Simulation summary

1. ordered Tl2PtSTe0.5Se0.5 (space group Cm): r²SCAN (remark: without LO-TO splitting) highest Γ-point phonon frequency 300 cm-1
2. At2HSc (space group P63/mmc), same cell size and shape as YHAt2: HSE06+D3 (remark: without LO-TO splitting) highest Γ-point phonon frequency 860 cm-1
3. AuHfPtRh (space group Pmmm): DFT-LDA (remark: without LO-TO splitting) highest Γ-point phonon frequency 212 cm-1
4. ordered Sr0.5Ca0.5Ir2Ge2 (space group Cmmm): HSE (remark: without LO-TO splitting) highest Γ-point phonon frequency 267 cm-1
5. Y2BiO2 (space group I4/mmm), +3% uniaxial strain along [100]: HSE (remark: without LO-TO splitting) highest Γ-point phonon frequency 533 cm-1
6. Cu3Ga (space group I4/mmm): GGA-PBEsol (remark: without LO-TO splitting) highest Γ-point phonon frequency 236 cm-1
7. Au2S4SiZn (space group Pmn21): GGA-PBEsol (remark: without LO-TO splitting) highest Γ-point phonon frequency 514 cm-1
8. Au3Zr2 (space group P4/nmm): GGA-PBEsol (remark: without LO-TO splitting) highest Γ-point phonon frequency 220 cm-1
9. CuNiSn4 (space group P4/mmm): AM05 (remark: without LO-TO splitting) highest Γ-point phonon frequency 183 cm-1
10. CuInSc2 (space group P4/mmm): SG4 (remark: without LO-TO splitting) highest Γ-point phonon frequency 233 cm-1
11. AlPt4Zn3 (space group I4/mmm): HSE (remark: without LO-TO splitting) highest Γ-point phonon frequency 305 cm-1
12. copper aluminum telluride (CuAlTe2) (space group Pm): PET-OMAD-S+D3(BJ) (machine-learned potential) (remark: doubtful; without LO-TO splitting) highest Γ-point phonon frequency 359 cm-1
13. CdHgS2 (space group I-42d), +1.5% biaxial strain in the (100) plane, other dimensions held: r²SCAN (remark: without LO-TO splitting) highest Γ-point phonon frequency 270 cm-1
14. CaMgSSe (space group Amm2): MACE-MPA-0 (machine-learned potential) (remark: without LO-TO splitting) highest Γ-point phonon frequency 317 cm-1
15. LaGeN2F (space group Cmcm), -2.4% uniaxial strain along [100]: GGA-PBEsol (remark: without LO-TO splitting) highest Γ-point phonon frequency 956 cm-1
16. Rb2CdO2 (space group Ibam): BEEF-vdW (remark: without LO-TO splitting) highest Γ-point phonon frequency 384 cm-1
17. Cu2MgSeSiTe3 (space group Cm), (001) in-plane biaxial strain of +1.5%: GGA-PBEsol (remark: without LO-TO splitting) highest Γ-point phonon frequency 361 cm-1
18. ordered Cd0.25Hg0.25Zn0.5S (space group Cm), at a pressure of 4 GPa: HSE (remark: without LO-TO splitting) highest Γ-point phonon frequency 340 cm-1
19. Cr2MoNb2Ta (space group Cmmm), (010) in-plane biaxial strain of +1.2%: HSE (remark: without LO-TO splitting) highest Γ-point phonon frequency 261 cm-1
20. Cu2SnGeP4 (space group I-4): GGA-PBEsol (remark: without LO-TO splitting) highest Γ-point phonon frequency 348 cm-1
21. Au2CdS3SeSn (space group Cm): GGA-PBEsol (remark: without LO-TO splitting) highest Γ-point phonon frequency 339 cm-1
22. ordered Mg0.25Cd0.75S0.75Se0.25 (space group P3m1), at a pressure of 1 GPa: r²SCAN (remark: without LO-TO splitting) highest Γ-point phonon frequency 328 cm-1
23. Ca3AuAl3Si2 (space group P-62m): MACE-MPA-0 (machine-learned potential) (remark: without LO-TO splitting) highest Γ-point phonon frequency 278 cm-1
24. A15 AuTa3, -0.5% [001] uniaxial strain: HSE (remark: without LO-TO splitting) highest Γ-point phonon frequency 253 cm-1